Calculated properties

Task: estimate the DFT (r2SCAN) result for the (010) surface of Al5InAs6 (Cm) (12.2 Å film).
Answer: electron affinity 4.3 eV

Task: estimate the DFT (PBE) result for the (110) zinc-blende SiGe surface (H-terminated 9.9 Å slab).
Answer: electron affinity 3.4 eV

Task: estimate the DFT (PBE) result for the (112̄0) rhombohedral elemental bismuth surface (R3̄m) (6.9 Å thick layer).
Answer: electron affinity 4.3 eV

Task: estimate the DFT (r2SCAN) result for the (11-20) surface of Mg4SSe3 (P-6m2) (11.1 Å film).
Answer: electron affinity 2.7 eV

Measurements on GaSe (phase not stated) find an electron affinity of 3.35 eV.
Task: estimate the PBE+D4 result for an isolated sheet of delta-gallium(II) selenide (P6₃mc) (2 ML).
Answer: electron affinity 4.0 eV

Task: estimate the r2SCAN+D3(BJ) result for an isolated sheet of SnSSe (P3m1) (1 layer thick) (remark: doubtful).
Answer: electron affinity 5.1 eV

Task: estimate the PBE+D3 result for the (001) orthorhombic lanthanum gallium oxide surface (8.3 Å thick layer).
Answer: electron affinity 3.3 eV

In experiments on CdTe (zinc blende, F-43m), the electron affinity is 4.28 eV (300 K).
Task: estimate the AM05 result for the (101̄0) wurtzite cadmium(II) telluride surface (P6₃mc) (8.1 Å thick layer).
Answer: electron affinity 3.8 eV

Task: estimate the PBE+D3(BJ) result for the (112̄0) Al₄P₃As surface (R3m) (3.9 Å thick layer).
Answer: electron affinity 3.7 eV

In the lab, BN (cubic, F-43m) shows an electron affinity of -0.3 eV.
Q: What does HSE06@PBE give for an isolated sheet of boron nitride (P6̄m2) (4 ML) (remark: doubtful)?
A: The electron affinity is 1.0 eV.

Experiment gives the (110) surface of InSb (F-43m) an electron affinity of 4.59 eV (single crystal, (110) face, photoelectric threshold minus gap).
Q: What does hybrid DFT (HSE06) give for the (110) indium(III) antimonide surface (13.9 Å thick layer)?
A: The electron affinity is 3.8 eV.

Task: estimate the r2SCAN+D3(BJ) result for an isolated sheet of In₂TeSe (R3m) (1 layer thick) (remark: doubtful).
Answer: electron affinity 4.0 eV